Calculated properties

Ca2FeTaO6 (R3) / r2SCAN+U+rVV10, with HSE06's ε∞ / maximum longitudinal piezoelectric voltage coefficient: 51.7 mV m/N / maximum electromechanical coupling coefficient k_t²: 20.9 % / largest squared coupling factor of the thickness-shear mode: 13.6 % / maximum piezoelectric energy-harvesting FOM (e31,f)²/(ε_0ε_r): 10.5 GPa